Computed values

With HSE, we obtain for Rb$_2$LiGaF$_6$ in R$\bar{3}$m, #166 a calculated direct gap E$_g$^dir of 8.89 eV and a calculated band gap including spin-orbit coupling of 8.89 eV.